PBEsol+D3 run on silver gallium telluride (AgGaTe2) (No. 122) finished: effective mass of electrons = 0.05 m0
DFT-PBEsol run on lutetium niobate (LuNbO4) (No. 4) finished: effective mass of electrons = 1.76 m0
DFT-PBE run on Ba2ZrTiO6 (No. 123), (001) in-plane biaxial strain of -0.75% finished: effective mass of electrons = 0.65 m0
DFT-PBEsol run on LaYAl2O6 (No. 164), in the LaScAl2O6 lattice finished: effective mass of electrons = 0.41 m0
DFT-PBEsol run on lithium hexafluorostannate (Li2SnF6) (No. 162) finished: effective mass of electrons = 0.79 m0
DFT-PBE run on Pd3Nb2Se8 (No. 55), pressure: 1.5 GPa finished: effective mass of electrons = 0.52 m0
DFT-PBEsol run on Cs2Ge2Cl3Br3 (No. 115) finished: effective mass of electrons = 0.10 m0
DFT-PBE run on MgZn6O7 (No. 44), (001) in-plane biaxial strain of +1% finished: effective mass of electrons = 0.17 m0